First-principles data

[PBEsol ΔSCF on r2SCAN+rVV10 geometries] (2×1)-reconstructed Si(100) surface with one Si–NH2 and one Si–H per dimer, all Si–NH2 on the same side of the row, surface Si atom (bonded to H and 2 Si, and to C of the adsorbate; 1.6 Å below the adsorbate-free surface's top heavy atom) beside reacted acetic acid (inserted into a surface Si-Si bond), coverage 0.85 per nm² (remark: other products may be lower): Si 2p3/2 binding energy (referenced to the vacuum level of the adsorbate-free surface, calibrated to one measured line) = 103.84 eV, Si 2p3/2 core-level shift with respect to the substrate line = 0.45 eV
[RPBE ΔSCF on r2SCAN+rVV10 geometries] adsorbate-free CoSi2(111) cut to expose an intact Si-Co-Si sandwich layer, surface Si atom (bonded to 3 Co and Si, and to Mo of the adsorbate; 0.1 Å above the adsorbate-free surface's top heavy atom) beside intact adsorbed Mo(CO)6, coverage 0.91 per nm² (remark: its lab check passed, but had no case like this; at best metastable, as a reacted form is lower): binding energy of the Si 2p3/2 photoemission line (zero at the Fermi level, calibrated using one measured line) = 99.15 eV, Si 2p3/2 core-level shift with respect to the substrate line = -0.34 eV
[r2SCAN ΔSCF on r2SCAN+rVV10 geometries] amorphous SiO2 surface at a coverage of 4.1 F atoms per nm², surface Si atom (bonded to 3 O, and to O of the adsorbate; 3.3 Å below the adsorbate-free surface's top heavy atom) beside reacted acetone (inserted into a surface Si-O bond), coverage 0.69 per nm² (remark: its lab check passed, but had no case like this; one small patch, and a learned potential made the glass; the surface is metastable, as it has a lower form; other products may be lower): Si 2p3/2 binding energy (referenced to the vacuum level of the adsorbate-free surface, calibrated to one measured line) = 109.13 eV, Si 2p3/2 core-level shift with respect to the substrate line = -0.38 eV, Si 2p3/2 initial-state shift vs. the substrate line = -0.30 eV, core-hole screening contribution to the Si 2p3/2 BE shift relative to the substrate signal = -0.08 eV
[r2SCAN ΔSCF on r2SCAN+rVV10 geometries] adsorbate-free β-Si3N4(0001), surface Si atom (bonded to 3 N, and to N of the adsorbate; 0.2 Å below the adsorbate-free surface's top heavy atom; one of 2 alike) beside the adsorbed product of the step Hf(NEtMe)4 → Hf(NEtMe)3* + NEtMe*, coverage 0.67 per nm² (remark: its lab check passed, but had no case like this; the surface is metastable, as it has a lower form; the product may have lower forms): Si 2p3/2 binding energy (referenced to the vacuum level of the adsorbate-free surface, calibrated to one measured line) = 107.28 eV, Si 2p3/2 core-level shift with respect to the substrate line = 0.47 eV, Si 2p3/2 initial-state shift vs. the substrate line = 0.58 eV, core-hole screening contribution to the Si 2p3/2 BE shift relative to the substrate signal = -0.11 eV
[r2SCAN ΔSCF on r2SCAN+rVV10 geometries] Si-face 4H-SiC(0001) with 1 ML of H in on-top sites, surface Si atom (bonded to 3 C, and to O of the adsorbate; level with the adsorbate-free surface's top heavy atom) beside reacted atomic O (turned into OH (with H from the slab, on Si)), coverage 1.02 per nm² (remark: other products may be lower): Si 2p3/2 binding energy (referenced to the vacuum level of the adsorbate-free surface, calibrated to one measured line) = 106.03 eV, Si 2p3/2 core-level shift with respect to the substrate line = 0.40 eV, Si 2p3/2 initial-state shift vs. the substrate line = 0.01 eV, core-hole screening contribution to the Si 2p3/2 BE shift relative to the substrate signal = 0.39 eV
[PBEsol ΔSCF on r2SCAN+rVV10 geometries] clean (010) face of orthorhombic NiSi (Pnma, shortest axis b), surface Si atom (bonded to 4 Ni and Si, and to Si of the adsorbate; 0.1 Å above the adsorbate-free surface's top heavy atom) beside intact adsorbed SiHCl3, coverage 0.89 per nm² (remark: its lab check passed, but had no case like this; the thin slab distorts; the surface is metastable, as it has a lower form; at best metastable, as a reacted form is lower): binding energy of the Si 2p3/2 photoemission line (zero at the Fermi level, calibrated using one measured line) = 99.41 eV, Si 2p3/2 core-level shift with respect to the substrate line = -0.35 eV
[r2SCAN ΔSCF on r2SCAN+rVV10 geometries] Ru(0001) surface with a 1/4 ML p(2×2) oxygen adlayer in hcp hollow sites, Si atom (in C6H14NSi; bonded to N, and to O and 2 Ru of the surface) of reacted SiH3(NiPr2) (split into C6H14NSi (on O and Ru) and 3 × H (on Ru)), coverage 0.99 per nm² (remark: its lab check passed, but had no case like this; other products may be lower): binding energy of the Si 2p3/2 photoemission line (zero at the Fermi level, calibrated using one measured line) = 99.98 eV
[PBEsol ΔSCF on r2SCAN+rVV10 geometries] hydroxylated α-Al2O3(0001) (15.3 bridging OH/nm²), Si atom (in ClHSi; bonded to H and Cl, and to 2 O of the surface) of the adsorbed product of the step O-H* + O-SiHCl2* → (O)2SiHCl* + HCl (earlier: SiHCl3 binds at O-H and loses Cl as HCl), coverage 0.73 per nm² (remark: its lab check passed, but had no case like this; the product may have lower forms): Si 2p3/2 binding energy (referenced to the vacuum level of the adsorbate-free surface, calibrated to one measured line) = 105.90 eV
[PBEsol ΔSCF on r2SCAN+rVV10 geometries] clean TiN(100) surface, Si atom (bonded to 3 C and Cl) of intact adsorbed SiMe3Cl, coverage 0.86 per nm² (remark: its lab check passed, but had no case like this; at best metastable, as a reacted form is lower; the hole is probably overscreened in this small cell): binding energy of the Si 2p3/2 photoemission line (zero at the Fermi level, calibrated using one measured line) = 102.46 eV
[PBEsol ΔSCF on r2SCAN+rVV10 geometries] H-terminated Si0.5Ge0.5(100)-(2×1) (one H per dimer atom), surface Si atom (bonded to Si and 2 Ge, and to O of the adsorbate; 0.1 Å below the adsorbate-free surface's top heavy atom) beside reacted hexafluoroacetylacetone (enol) (turned into C5H3F6O2 (with H from the slab, on Si)), coverage 0.82 per nm² (remark: its lab check passed, but had no case like this; one random arrangement of the alloy; other products may be lower): Si 2p3/2 binding energy (referenced to the vacuum level of the adsorbate-free surface, calibrated to one measured line) = 104.96 eV, Si 2p3/2 core-level shift with respect to the substrate line = 0.88 eV
[PBEsol ΔSCF on r2SCAN+rVV10 geometries] clean Cu(111), Si atom (bonded to N and 3 C) of intact adsorbed SiMe3(NMe2), coverage 1.14 per nm² (remark: its lab check passed, but had no case like this; the hole is probably overscreened in this small cell): binding energy of the Si 2p3/2 photoemission line (zero at the Fermi level, calibrated using one measured line) = 100.93 eV
[PBEsol ΔSCF on r2SCAN+rVV10 geometries] clean C54-TiSi2(001), surface Si atom (bonded to 4 Ti and Si, and to Ga of the adsorbate; level with the adsorbate-free surface's top heavy atom) beside intact adsorbed GaEt3, coverage 0.64 per nm² (remark: its lab check passed, but had no case like this; the thin slab distorts; the surface is metastable, as it has a lower form; at best metastable, as a reacted form is lower): binding energy of the Si 2p3/2 photoemission line (zero at the Fermi level, calibrated using one measured line) = 99.26 eV, Si 2p3/2 core-level shift with respect to the substrate line = 0.11 eV
[r2SCAN ΔSCF on r2SCAN+rVV10 geometries] bare NiAl(110), Si atom (bonded to 2 N and 2 C) of intact adsorbed SiMe2(NMe2)2, coverage 1.08 per nm² (remark: its lab check passed, but had no case like this; the hole is probably overscreened in this small cell): binding energy of the Si 2p3/2 photoemission line (zero at the Fermi level, calibrated using one measured line) = 102.25 eV
[PBEsol ΔSCF on r2SCAN+rVV10 geometries] Ir(111)-(2×2) with 0.25 ML of O in fcc sites, Si atom (in C3H9Si; bonded to 3 C, and to O of the surface) of reacted SiHMe3 (split into C3H9Si (on O) and H (on O)), coverage 0.98 per nm² (remark: its lab check passed, but had no case like this; other products may be lower): binding energy of the Si 2p3/2 photoemission line (zero at the Fermi level, calibrated using one measured line) = 100.72 eV
[RPBE ΔSCF on r2SCAN+rVV10 geometries] clean Mo(110), Si atom (in C2H6Si; bonded to 2 C, and to 3 Mo of the surface) of the adsorbed product of the step SiMe3* → SiMe2* + Me* (earlier: SiMe3(NMe2) dissociates at its bond to NMe2), coverage 0.89 per nm² (remark: its lab check passed, but had no case like this; the product may have lower forms): binding energy of the Si 2p3/2 photoemission line (zero at the Fermi level, calibrated using one measured line) = 99.29 eV
[HSE06 ΔSCF on r2SCAN+rVV10 geometries] TiO2(101) (anatase, clean surface), Si atom (in C3H9Si; bonded to 3 C, and to O of the surface) of the adsorbed product of the step SiMe3(NMe2) → SiMe3* + NMe2*, coverage 0.86 per nm² (remark: its lab check passed, but had no case like this; the product may have lower forms): Si 2p3/2 binding energy (referenced to the vacuum level of the adsorbate-free surface, calibrated to one measured line) = 106.37 eV
[PBEsol ΔSCF on r2SCAN+rVV10 geometries] gaseous trisilane (Si3H8), Si atom (bonded to 2 H and 2 Si), isolated molecule: Si 2p3/2 binding energy (referenced to the vacuum level, calibrated to one measured line) = 106.26 eV, Si 2p3/2 CLS relative to Si coordinated to 4 H in an isolated SiH4 molecule = -0.84 eV
[r2SCAN ΔSCF on r2SCAN+rVV10 geometries] HfO2(-111) (monoclinic, hydroxylated, 2.3 terminal OH nm⁻² + 2.3 bridging OH nm⁻²), Si atom (in Cl3Si; bonded to 3 Cl, and to 2 O of the surface) of the adsorbed product of the step O-H* + SiCl4 → O-SiCl3* + HCl, coverage 0.76 per nm² (remark: its lab check passed, but had no case like this; the product may have lower forms): Si 2p3/2 binding energy (referenced to the vacuum level of the adsorbate-free surface, calibrated to one measured line) = 107.69 eV
[r2SCAN ΔSCF on r2SCAN+rVV10 geometries] gaseous chlorosilane (SiH3Cl), Si atom (bonded to 3 H and Cl), isolated molecule: Si 2p3/2 binding energy (referenced to the vacuum level, calibrated to one measured line) = 108.05 eV, Si 2p3/2 CLS relative to Si coordinated to 4 H in an isolated SiH4 molecule = 0.95 eV, ΔBE_initial(Si 2p3/2) vs. Si bonded to 4 H in SiH4(g) = 1.11 eV, Si 2p3/2 BE shift due to final-state effects, referenced to Si with 4 bonded H neighbors in SiH4 vapor = -0.16 eV